A Fe-on-Si substitution (FeSi) in 4H-silicon carbide (4H, hexagonal silicon site, neutral charge state) was studied in GGA-PBEsol (remark: from a small supercell, whose images affect the defect strongly), where its shortest Fe–C distance around Fe (×3) equals 1.88 Å, its k_stretch(Fe–C) for the 3 nearest C atoms equals 9.9 eV/Å², its distance between Fe and its 4th closest C neighbour equals 1.90 Å and its bond-stretching force constant k between Fe and its 4th closest C atom equals 10.0 eV/Å².